First-principles data

formula  space group  case  theory  remark  result
α-quartz SiO2  P3221  vacancy of Si next to interstitial H, in its lowest form at each charge  HSE06  the supercell may bias an open shell's anisotropy; depends on the cell's size; not checked against measurements  lowest eigenvalue of the elastic dipole tensor in charge state 0 (positive for lattice expansion) -24.4 eV; intermediate principal elastic dipole component, charge 0 (sign convention: positive = expansive) 4.4 eV; largest eigenvalue of the defect force-dipole tensor at charge 0 (positive when the defect expands the lattice) 10.6 eV
cubic yttrium(III) oxide  -  Ni_Y, charge -1, spin 1, on the Y site with 6 O at a mean 2.28 Å, about S6 symmetry, nucleus: Ni with 6 O at 2.24 Å, part of the defect and with the most spin  PBEsol on HSE06 geometries  transition-metal guests' couplings missed their lab check; the orbital term is left out, and may be large  ⁶¹Ni anisotropic hyperfine coupling (A_∥ − A_iso)/2 9.54 MHz
β-Si₃N₄(0001) surface bearing 6.0 OH and 6.0 NH per nm², with 4.0 HF per nm² adsorbed  -  1.50 nm² cell  rev-vdW-DF2//r2SCAN+rVV10  a rebuilt layer, which a real surface needn't reach; the starting surface has a lower form  modification-induced vacuum level shift, measured against the potential deep inside the slab -0.78 eV
single Ag interstitial in silicon-rich amorphous SiN:H with 13% H content  -  charge +2, Fermi level at mid-gap, mean over cells' lowest sites  HSE06 on r2SCAN geometries  not checked against measurements; the glass is a bond-switching model; charge or spin leaves the guest in some cells  insertion energy relative to an isolated Ag atom 1.13 eV
HI* → H* + I* on CH₃-precovered Ru(0001) (6.9 CH₃/nm²)  -  1.02 nm² cell  optB88-vdW//rev-vdW-DF2  not checked against measurements  reaction energy relative to isolated adsorbed species, without coadsorbate interactions -2.11 eV
amorphous InGaZnO4  -  Zn atom (bonded to 5 O; 2.41 Å from the defect) at an O vacancy with one H 2.4 Å away (charge -1; as H on metal; the missing O was bonded to 3 In and 1 Ga; the metals nearest to the vacant site are Ga at 1.4 Å, In at 1.9 Å, In at 2.1 Å, In at 2.5 Å and Ga at 3.4 Å)  LAK on r2SCAN geometries  such values missed their lab check; a learned potential made the glass; it may ionize in a larger cell; metals trap two of the electrons, and in HSE06 such forms are almost never as stable as charge +1; the sign means little, as η is near 1  ⁶⁷Zn quadrupole coupling constant (C_Q) 5.7 MHz
amorphous In-Zn oxide (In:Zn = 5:1)  -  In atom (bonded to 6 O; to 7 O without the defect; 3.42 Å from the defect) at an O vacancy holding one H (charge +1; as H on metal; the missing O was bonded to 3 In and 1 Zn; nearest metals In at 1.8 Å, In at 2.0 Å, Zn at 2.2 Å, In at 2.4 Å and In at 3.4 Å)  r2SCAN  not checked against measurements; a learned potential made the glass; includes a lasting rearrangement of the glass; without the cell's charged background, about 0.2 eV higher per unit of positive charge; with the core hole its sign may differ  initial-state In 1s binding energy relative to the average for indium in the defect-free film 0.25 eV; initial-state chemical shift of the In 1s XPS binding energy from the same atom's defect-free value 0.00 eV
monoclinic HfO2  P21/c  La on Hf's site next to W on Hf's site, charge 0, spin 1/2, about C1 symmetry, nucleus: Hf with 7 O at 2.04 to 2.22 Å, 3.38 Å from the atom with the most spin  PBEsol on HSE06 geometries  hardly checked against measurements for such a metal; the isotropic part lacks core polarization  isotropic hyperfine coupling constant of ¹⁷⁷Hf 30.3 MHz; ¹⁷⁷Hf anisotropic hyperfine parameter b (A∥ = a + 2b) 0.95 MHz
amorphous In-Ga-Zn oxide (In:Ga:Zn = 5:1:6)  -  O atom (bonded to 2 In and 1 Zn; 2.73 Å from the defect) at an O vacancy with one H 2.1 Å away (charge -1; as H on metal; the missing O was bonded to 2 In and 2 Zn; the metals nearest to the vacant site are In at 1.4 Å, Zn at 2.2 Å, Zn at 2.6 Å, Zn at 2.7 Å and In at 2.7 Å)  LAK on r2SCAN geometries  such values missed their lab check; a learned potential made the glass; the structure isn't a minimum in HSE06; it may ionize in a larger cell; metals trap two of the electrons, and in HSE06 such forms are almost never as stable as charge +1  NQCC C_Q for ¹⁷O 3.77 MHz
bare Cu2O(111)  -  etch step *Cu + *OH + HBr(g) → *Cu-Br + H2O(g) (HBr turning OH into H2O; once the site has reacted with 1 HBr), 1.24 nm² cell  HSE06-D3(BJ)//r2SCAN+rVV10  the surface is metastable, as it has a lower form  computed pre-reaction bandgap of the thin slab with surface states 1.93 eV; position of the slab's highest filled level prior to reaction, with the vacuum level set to zero -5.87 eV; vacuum-referenced lowest unoccupied eigenvalue of the slab prior to the step -3.94 eV; computed post-step slab gap (thin slab, incl. surface states, free of gaseous products) 0.98 eV; top of the slab's occupied states relative to vacuum at the end of the step, with any evolved gas removed -5.93 eV; lowest unoccupied energy level of the slab relative to vacuum after the reaction step and removal of any gaseous product -4.95 eV
amorphous indium gallium oxide with an atomic In:Ga ratio of 1:2  -  Ga atom (bonded to 5 O at 1.83 to 2.11 Å), defect-free, quenched sample 6  LAK on r2SCAN geometries  such values missed their lab check; a learned potential made the glass  NQCC C_Q for Ga-71 -26.2 MHz
chlorinated α-Al₂O₃(0001) (5.1 nm⁻² terminal Cl, 5.1 nm⁻² bridging OH)  -  reaction O-H* + BCl3 → O-BCl2* + HCl (first ligand exchange), 1.37 nm² cell  r2SCAN+rVV10  this method missed its lab check on barriers; other bonds change too  reverse activation barrier E_a,r with respect to the adsorbed products 0.85 eV
migration of Ag along a Σ3 [11̄0](111) symmetric tilt grain boundary in fcc-Cu  -  -  r2SCAN  this method missed its lab check  activation energy for migration of the Ag–vacancy pair on Cu sites along [11̄0] 0.78 eV; activation energy for migration of the Ag–vacancy pair on Cu sites along [112̄] 0.78 eV
amorphous gallium zinc oxide with an atomic Ga:Zn ratio of 1:1  -  O atom (neighbours Ga at 1.82 Å (which has 4 O), Zn at 2.01 Å (3 O), Zn at 2.07 Å (4 O), Ga at 2.10 Å (5 O); 2.61 Å from the defect) at an O vacancy with one H 2.2 Å away (charge -1; as H on metal; the missing O was bonded to 1 Ga and 3 Zn; the metals nearest to the vacant site are Zn at 1.5 Å, Zn at 1.9 Å, Zn at 2.1 Å, Ga at 2.3 Å and Ga at 3.4 Å)  r2SCAN ΔSCF  not checked against measurements; a learned potential made the glass; the structure isn't a minimum in HSE06; metals trap two of the electrons; without the cell's charged background, about 0.2 eV higher per unit of positive charge  O 1s BE shift vs. mean O BE of the defect-free film -0.56 eV
gallium vacancy near the interface of Al₂O₃ with the (110) surface of In₀.₅Ga₀.₅As  -  5.0 Å into the In0.5Ga0.5As from interface 1, the upper (110) face of In0.5Ga0.5As against Al2O3, at a site bonded to 4 As, Fermi level at the VBM of In0.5Ga0.5As, against α-Ga  HSE06  one site in one model; includes a wider rearrangement of the stack; not converged with the cell's size; a hybrid's energy for a metal is a doubtful reference; not checked against measurements  ΔE_f, charge state -3 4.14 eV
CCCC on Al/Ru-terminated RuAl(110)  -  -  r2SCAN+rVV10//rev-vdW-DF2  the same calculation in rev-vdW-DF2 missed its lab check; the slab's lower magnetic state isn't used  formation energy relative to CH₄(g) and H₂(g) 6.55 eV